Crystal & Symmetry & System & Functional & Remark & Result & lab value \\
\hline
NaGdO2 & I41/amd & - & r2SCAN meta-GGA & - & magnetic moment per atom 0.00 Bohr magnetons per atom & - \\
CrSbS3 & Pnma & - & DFT (PBE) & - & atomic volume 20.7 Å³ per atom & - \\
tetragonal Fe$_3$NiN & No. 123 & - & DFT (PBE) & - & ΔE$_f$ -0.04 eV per atom & - \\
trigonal Pt$_2$ZrS$_6$ & No. 162 & - & HSE06+D3 & - & calculated lowest direct bandgap 1.93 eV; density 6.30 g/cm^3; decomposition energy (negative if stable) 146 meV atom⁻¹ & - \\
cubic Zr$_2$TcFe & No. 225 & - & r2SCAN meta-GGA & - & density 8.12 g/cm^3; decomposition energy (negative if stable) 93 meV atom⁻¹; cohesive energy 5.77 eV per atom; DOS at E$_F$ 1.10 per eV per atom & - \\
monoclinic Li$_3$AlS$_3$ & No. 12 & - & r2SCAN+rVV10 & - & ΔE$_f$ -1.44 eV per atom & - \\
orthorhombic LaTiO$_3$ & No. 74 & double counting: following, kelvin: 600 & PBEsol+DMFT at 600 K, paramagnetic & - & calculated paramagnetic-phase band gap from dynamical mean-field theory 0.0 eV; DMFT mass enhancement 2.3; electronic specific heat coefficient γ per formula unit from dynamical mean-field theory 15.1 mJ/(mol K²); largest dynamically screened local magnetic moment along a single axis in the paramagnetic phase (DMFT) 0.6 Bohr magnetons; largest DMFT instantaneous on-site magnetic moment (z component) 1.34 Bohr magnetons & LaTiO3 (phase not stated): band gap = 0.2 eV (Mott insulating phase, approximate) \\
Gd4C2Cl5 & Immm & - & r2SCAN+rVV10 & - & largest local moment 6.98 Bohr magnetons; μ_0M_s 0.00 T; magnitude of the spin polarization at the Fermi level 0.0 %; lowest energy among non-FM spin configurations, referenced to FM -22 meV per magnetic atom & - \\
Fe6Rh2N & P4mm & double counting: fixed, kelvin: 600 & PBEsol+DMFT at 600 K with a fixed double counting & - & magnetic-ion share of the DMFT DOS at the gap edge where that share is smaller (0 if gapless or if a wide band sets the gap) 0.0 %; mean long-time local moment on iron in dynamical mean-field theory 2.3 Bohr magnetons & - \\
triclinic CsPbO(CO$_3$) & No. 1 & - & r2SCAN+rVV10 & - & density 5.79 g/cm^3; decomposition energy (negative if stable) 59 meV atom⁻¹; cohesive energy 4.83 eV per atom & - \\
orthorhombic Ba$_2$MnFeO$_5$ & No. 39 & - & PBE+U & - & atomic volume 14.7 Å³ per atom & - \\
monoclinic Mg$_3$B$_5$H$_{21}$ & No. 9 & - & a learned potential, harmonic, on a structure that the potential relaxed and DFT didn't & - & frequency of the softest zone-centre optic mode with a machine-learning interatomic potential (negative when imaginary) 34 cm^-1; highest zone-centre mode wavenumber from an ML force field neglecting LO/TO splitting 2499 cm^-1; lowest phonon frequency at cell-doubling wavevectors from a machine-learning potential (negative if imaginary) 19 cm^-1; frequency of the most unstable phonon mode with a machine-learned interatomic potential (negative, or 0 if all modes are stable) 0 cm^-1; highest phonon frequency from a machine-learned interatomic potential 2501 cm^-1; ⟨ω$_{ph}$⟩ (ML potential) 1094 cm^-1 & - \\
trigonal Ta$_2$BAs$_2$ & No. 164 & - & r2SCAN+rVV10 & - & density 10.11 g/cm^3; cohesive energy 6.23 eV per atom; DOS at E$_F$ 0.432 per eV per atom & - \\
tetragonal RbVN$_2$ & No. 129 & - & r2SCAN+rVV10 & - & compression modulus 76 GPa & - \\
tetragonal PrBi$_6$Te & No. 129 & - & r2SCAN meta-GGA & - & density 9.39 g/cm^3; decomposition energy (negative if stable) 72 meV atom⁻¹; DOS at E$_F$ 0.50 per eV per atom & - \\
trigonal Cd$_2$MnI$_6$ & No. 162 & - & r2SCAN+rVV10 & - & largest local moment 4.56 Bohr magnetons; μ_0M_s 0.00 T; lowest energy among non-FM spin configurations, referenced to FM -1.7 meV per magnetic atom & - \\
trigonal NiMnS$_2$ & No. 164 & - & r2SCAN meta-GGA & - & density 4.79 g/cm^3; cohesive energy 4.24 eV per atom & - \\
monoclinic Cu$_2$SiSe$_2$S & No. 9 & - & HSE06 hybrid DFT & - & ΔE$_f$ -0.48 eV per atom & - \\
PbNbS3 & Pma2 & - & r2SCAN meta-GGA & - & magnetic moment per atom 0.00 Bohr magnetons per atom & - \\
trigonal Cs$_2$HfF$_6$ & No. 164 & - & DFT (PBE) & - & density 4.88 g/cm^3; decomposition energy (negative if stable) -51 meV atom⁻¹; cohesive energy 5.09 eV per atom & - \\
monoclinic Sr$_2$SnMoO$_6$ & No. 14 & - & r2SCAN+U & the magnetic order is undecided & magnetic moment per atom 0.20 Bohr magnetons per atom & - \\
cubic double perovskite Ba$_2$LuBiO$_6$ & - & - & HSE06 hybrid DFT & - & calculated band-gap energy 3.43 eV & - \\
orthorhombic CNSeI & No. 62 & - & r2SCAN+D4 & - & density 3.56 g/cm^3; decomposition energy (negative if stable) 483 meV atom⁻¹ & - \\
tetragonal Mg$_2$Zr$_7$Pt & No. 123 & - & r2SCAN meta-GGA & the magnetic order is undecided & largest local moment 0.18 Bohr magnetons; μ_0M_s 0.01 T; magnitude of the spin polarization at the Fermi level 0.0 %; lowest energy among non-FM spin configurations, referenced to FM 0.0 meV per magnetic atom & - \\